Formula  Symmetry  Case  Functional  Remark  Result
Mg₂ZnO₃ (001) surface  No. 71  18.1 Å film  GGA-PBE  -  average nearest-neighbour interatomic distance 2.089 Å; distance between the top and bottom atomic planes of the slab 16.65 Å; minimum interatomic distance 2.010 Å
RuCuAl4  R-3m  (11-20) surface, 4.1 Å film  GGA-PBEsol  -  average nearest-neighbour interatomic distance 2.440 Å; distance between the top and bottom atomic planes of the slab 2.131 Å; minimum interatomic distance 2.402 Å
GeNiSi  -  slab model of the (110) surface, about 8 Å thick, with Ti for the outermost Si  GGA-PBEsol  -  average nearest-neighbour interatomic distance 2.335 Å; distance between the outermost atomic planes 6.154 Å; substituent–host nearest-neighbor distance in the film 2.435 Å
beta-Si3N4  P63/m  (0001) surface, 5.8 Å film  DFT-LDA  -  average nearest-neighbour interatomic distance 1.652 Å; distance between the top and bottom atomic planes of the slab 4.798 Å; minimum interatomic distance 1.602 Å
hexagonal Na3Sb  P63/mmc  (0001) surface, 19.1 Å film  r²SCAN  -  average nearest-neighbour interatomic distance 3.099 Å; distance between the top and bottom atomic planes of the slab 17.13 Å; minimum interatomic distance 3.072 Å
TaNbP₂ (010) surface  No. 8  5.0 Å film  GGA-PBEsol  -  average nearest-neighbour interatomic distance 2.440 Å; distance between the top and bottom atomic planes of the slab 3.373 Å; minimum interatomic distance 2.363 Å
rhombohedral Bi (11-20) surface  No. 166  13.7 Å film  GGA-PBE  -  average nearest-neighbour interatomic distance 3.058 Å; distance between the top and bottom atomic planes of the slab 11.29 Å; minimum interatomic distance 3.053 Å
Li₂PdIn (110) surface  No. 216  8.9 Å film  GGA-PBEsol  -  average nearest-neighbour interatomic distance 2.661 Å; distance between the top and bottom atomic planes of the slab 6.959 Å; minimum interatomic distance 2.551 Å
AlBN₂ (11-20) surface  No. 160  8.5 Å film  r²SCAN  -  average nearest-neighbour interatomic distance 1.591 Å; distance between the top and bottom atomic planes of the slab 7.409 Å; minimum interatomic distance 1.456 Å
LaSi₂NbO₈ (100) surface  No. 119  7.0 Å film  GGA-PBE  -  average nearest-neighbour interatomic distance 1.739 Å; distance between the top and bottom atomic planes of the slab 6.010 Å; minimum interatomic distance 1.589 Å
scheelite-type NaReO₄ (001) surface  -  11.5 Å film  r²SCAN  -  average nearest-neighbour interatomic distance 1.865 Å; distance between the top and bottom atomic planes of the slab 10.76 Å; minimum interatomic distance 1.731 Å
ZrMoIr2Si2  Pmn21  (100) surface, 5.7 Å film  r²SCAN  -  average nearest-neighbour interatomic distance 2.455 Å; distance between the top and bottom atomic planes of the slab 4.065 Å; minimum interatomic distance 2.316 Å
SnPb₂S₃ (110) surface  No. 139  11.9 Å film  GGA-PBE  -  average nearest-neighbour interatomic distance 2.694 Å; distance between the top and bottom atomic planes of the slab 8.980 Å; minimum interatomic distance 2.594 Å
orthorhombic PtSi (001) surface  No. 62  9.0 Å film  GGA-PBE  -  average nearest-neighbour interatomic distance 2.414 Å; distance between the top and bottom atomic planes of the slab 7.991 Å; minimum interatomic distance 2.387 Å
Ti2NbCN2  Immm  (001) surface, 4.6 Å film  GGA-PBEsol  -  average nearest-neighbour interatomic distance 2.087 Å; distance between the top and bottom atomic planes of the slab 3.009 Å; minimum interatomic distance 2.039 Å
hcp Sc  P63/mmc  (10-10) surface, 5.7 Å film  GGA-PBEsol  -  average nearest-neighbour interatomic distance 3.029 Å; distance between the top and bottom atomic planes of the slab 3.663 Å; minimum interatomic distance 2.978 Å
fcc Co (001) surface  -  8.7 Å film  GGA-PBEsol  -  average nearest-neighbour interatomic distance 2.418 Å; distance between the top and bottom atomic planes of the slab 6.843 Å; minimum interatomic distance 2.409 Å
LiLa2TaO6  P21/c  (010) surface, 8.6 Å film  GGA-PBEsol  -  average nearest-neighbour interatomic distance 2.019 Å; distance between the top and bottom atomic planes of the slab 7.768 Å; minimum interatomic distance 1.860 Å
MgHgZnS3  P3m1  (11-20) surface, 6.0 Å film  GGA-PBEsol  -  average nearest-neighbour interatomic distance 2.353 Å; distance between the top and bottom atomic planes of the slab 4.574 Å; minimum interatomic distance 2.243 Å
Zn₅SeTe₄ (100) surface  No. 44  4.2 Å film  GGA-PBEsol  -  average nearest-neighbour interatomic distance 2.484 Å; distance between the top and bottom atomic planes of the slab 2.890 Å; minimum interatomic distance 2.366 Å
MgCdZn2O4  P3m1  (11-20) surface, 8.3 Å film  GGA-PBEsol  -  average nearest-neighbour interatomic distance 1.952 Å; distance between the top and bottom atomic planes of the slab 7.310 Å; minimum interatomic distance 1.848 Å
Zr₅C₂N₃ (100) surface  No. 12  7.3 Å film  GGA-PBEsol  -  average nearest-neighbour interatomic distance 2.173 Å; distance between the top and bottom atomic planes of the slab 6.432 Å; minimum interatomic distance 2.103 Å
MgZn₂Se₃ (010) surface  No. 44  18.3 Å film  r²SCAN  -  average nearest-neighbour interatomic distance 2.446 Å; distance between the top and bottom atomic planes of the slab 16.68 Å; minimum interatomic distance 2.388 Å
CsRbAu₂Se₂ (010) surface  No. 38  7.2 Å film  GGA-PBE  -  average nearest-neighbour interatomic distance 2.807 Å; distance between the top and bottom atomic planes of the slab 4.225 Å; minimum interatomic distance 2.458 Å
YMnSi (100) surface  No. 129  9.7 Å film  GGA-PBEsol  -  average nearest-neighbour interatomic distance 2.514 Å; distance between the top and bottom atomic planes of the slab 7.793 Å; minimum interatomic distance 2.316 Å
Fe₂Mn (001) surface  No. 139  21.1 Å film  GGA-PBEsol  doubtful  average nearest-neighbour interatomic distance 2.427 Å; distance between the top and bottom atomic planes of the slab 19.27 Å; minimum interatomic distance 2.423 Å
YLuN₂ (110) surface  No. 123  9.5 Å film  DFT-LDA  -  average nearest-neighbour interatomic distance 2.283 Å; distance between the top and bottom atomic planes of the slab 7.127 Å; minimum interatomic distance 2.230 Å
LiAgCl2  P4/mmm  (110) surface, 5.3 Å film  GGA-PBEsol  -  average nearest-neighbour interatomic distance 2.537 Å; distance between the top and bottom atomic planes of the slab 3.239 Å; minimum interatomic distance 2.419 Å
2H-AuAlO2  P63/mmc  (10-10) surface, 5.1 Å film  GGA-PBE  -  average nearest-neighbour interatomic distance 1.925 Å; distance between the top and bottom atomic planes of the slab 4.294 Å; minimum interatomic distance 1.834 Å
CoAg (11-20) surface  No. 187  9.3 Å film  GGA-PBEsol  -  average nearest-neighbour interatomic distance 2.448 Å; distance between the top and bottom atomic planes of the slab 8.479 Å; minimum interatomic distance 2.214 Å
α-LiAlO2  R-3m  (11-20) surface, 8.5 Å film  GGA-PBE  -  average nearest-neighbour interatomic distance 1.890 Å; distance between the top and bottom atomic planes of the slab 7.100 Å; minimum interatomic distance 1.776 Å
Cd₃F₂Br₄ (100) surface  No. 139  12.2 Å film  GGA-PBE  -  average nearest-neighbour interatomic distance 2.443 Å; distance between the top and bottom atomic planes of the slab 11.93 Å; minimum interatomic distance 2.076 Å